DFT results

compound; case; theory; remark; result
SiO₂ on (001)-oriented Si; "Si dangling bond (backed by three Si, a model of the Pb1 centre) with B in place of the Si (charge 0; 1.1 Å into the Si from the interface; nearest its centre are B at 0.0 Å, Si at 2.0 Å and Si at 2.0 Å) in a stack"; PBEsol on HSE06 geometries; "atoms' shifts narrowly missed their lab check; one small model of the interface"; "initial-state Si 2p binding-energy shift caused by the defect (one atom 3.7 Å from the defect's centre) -0.03 eV; initial-state Si 2p binding-energy shift caused by the defect (one atom 3.8 Å from the defect's centre) -0.07 eV; initial-state O 1s binding-energy shift caused by the defect (one atom 3.8 Å from the defect's centre) -0.06 eV; initial-state Si 2p binding-energy shift caused by the defect (mean over 3 atoms 3.9 Å from the defect's centre) -0.04 eV; initial-state Si 2p binding-energy shift caused by the defect (mean over 2 atoms 4.0 Å from the defect's centre) 0.11 eV"
SiO₂ on InGaZnO₄ (both amorphous); "interstitial O (charge 0; 1.7 Å into the amorphous InGaZnO4 from the interface; nearest its centre are O at 0.0 Å, O at 1.4 Å and Ga at 1.9 Å) in a stack"; PBEsol on HSE06 geometries; "atoms' shifts narrowly missed their lab check; one small model of the interface"; "initial-state Si 2p binding-energy shift caused by the defect (mean over 2 atoms 3.8 Å from the defect's centre) -0.03 eV; initial-state O 1s binding-energy shift caused by the defect (one atom 3.8 Å from the defect's centre) -0.02 eV"
SiO₂ over Si₃N₄; "O vacancy (charge -1; spin moment 1 μB; 0.4 Å into the amorphous SiO2 from the interface; nearest its centre are Si at 1.4 Å, Si at 1.5 Å and O at 2.2 Å) in a stack"; PBEsol on HSE06 geometries; "atoms' shifts narrowly missed their lab check; one small model of the interface; the carrier is trapped on other atoms nearby"; "initial-state Si 2p binding-energy shift caused by the defect (one atom 1.4 Å from the defect's centre) -0.84 eV; initial-state Si 2p binding-energy shift caused by the defect (one atom 1.5 Å from the defect's centre) -0.82 eV; initial-state O 1s binding-energy shift caused by the defect (one atom 2.2 Å from the defect's centre) -0.42 eV; initial-state O 1s binding-energy shift caused by the defect (one atom 2.4 Å from the defect's centre) -0.50 eV; initial-state O 1s binding-energy shift caused by the defect (one atom 2.5 Å from the defect's centre) -0.66 eV; initial-state O 1s binding-energy shift caused by the defect (one atom 2.6 Å from the defect's centre) -0.72 eV"
SiO2 on 4H-SiC(11-20); "N on C's site with added H (charge +2; 0.5 Å into the 4H-SiC from the interface; nearest its centre are Si at 1.0 Å, O at 1.1 Å and H at 1.8 Å) in a stack"; PBEsol on HSE06 geometries; "atoms' shifts narrowly missed their lab check; one small model of the interface"; "initial-state Si 2p binding-energy shift caused by the defect (one atom 1.0 Å from the defect's centre) 2.30 eV; initial-state O 1s binding-energy shift caused by the defect (one atom 1.1 Å from the defect's centre) 3.80 eV; initial-state C 1s binding-energy shift caused by the defect (one atom 2.4 Å from the defect's centre) 1.23 eV; initial-state Si 2p binding-energy shift caused by the defect (one atom 2.5 Å from the defect's centre) 1.69 eV; initial-state Si 2p binding-energy shift caused by the defect (one atom 2.6 Å from the defect's centre) 1.50 eV; initial-state Si 2p binding-energy shift caused by the defect (one atom 2.7 Å from the defect's centre) 1.60 eV"
coherent Si₀.₅Ge₀.₅/Si(001) heterostructure with Si₀.₅Ge₀.₅ strained to the substrate; "interstitial H (charge +1; 8.3 Å into the Si0.5Ge0.5 from the interface; nearest its centre are H at 0.0 Å, Si at 1.6 Å and Ge at 1.7 Å) in a stack"; PBEsol on HSE06 geometries; "atoms' shifts narrowly missed their lab check; one small model of the interface"; "initial-state Si 2p binding-energy shift caused by the defect (one atom 3.4 Å from the defect's centre) 0.33 eV; initial-state Ge 2p binding-energy shift caused by the defect (mean over 2 atoms 3.7 Å from the defect's centre) 0.23 eV; initial-state Si 2p binding-energy shift caused by the defect (one atom 3.8 Å from the defect's centre) 0.25 eV; initial-state Ge 2p binding-energy shift caused by the defect (one atom 3.9 Å from the defect's centre) 0.23 eV; initial-state Si 2p binding-energy shift caused by the defect (one atom 4.0 Å from the defect's centre) 0.24 eV; initial-state Si 2p binding-energy shift caused by the defect (one atom 4.1 Å from the defect's centre) 0.23 eV"
Mo(110)/a-SiO₂/Mo(110) stack with 1.8 extra O atoms per nm²; "La on Si's site (3.9 Å into the amorphous SiO2 from the electrode's outer plane; nearest its centre are La at 0.0 Å, O at 2.2 Å and O at 2.2 Å) in a stack"; PBEsol on r2SCAN geometries; "atoms' shifts narrowly missed their lab check; one small model of the interface; the stack has a lower, rebuilt form; includes a wider rearrangement of the stack; atoms move off their sites"; "initial-state Si 2p binding-energy shift caused by the defect (one atom 3.9 Å from the defect's centre) 0.24 eV; initial-state Si 2p binding-energy shift caused by the defect (one atom 4.0 Å from the defect's centre) -0.16 eV; initial-state O 1s binding-energy shift caused by the defect (one atom 4.0 Å from the defect's centre) -0.02 eV"
HfO₂/SiO₂ on Si₀.₇₅Ge₀.₂₅(001) pseudomorphically strained to Si; "Si dangling bond (backed by one Ge, one O and one Si) with added F (charge 0; 0.2 Å into the Si0.75Ge0.25 from the Si0.75Ge0.25/SiO2 interface at the channel's upper face; nearest its centre are F at 0.8 Å, Si at 0.8 Å and O at 2.1 Å) in a stack"; PBEsol on HSE06 geometries; "atoms' shifts narrowly missed their lab check; one small model of the interface; the alloy is an ordered stand-in"; "initial-state Si 2p binding-energy shift caused by the defect (one atom 0.8 Å from the defect's centre) 0.71 eV; initial-state O 1s binding-energy shift caused by the defect (one atom 2.1 Å from the defect's centre) 0.15 eV; initial-state Ge 2p binding-energy shift caused by the defect (one atom 2.6 Å from the defect's centre) 0.01 eV; initial-state Si 2p binding-energy shift caused by the defect (one atom 2.7 Å from the defect's centre) -0.01 eV; initial-state O 1s binding-energy shift caused by the defect (one atom 2.9 Å from the defect's centre) -0.11 eV; initial-state O 1s binding-energy shift caused by the defect (one atom 3.1 Å from the defect's centre) -0.09 eV"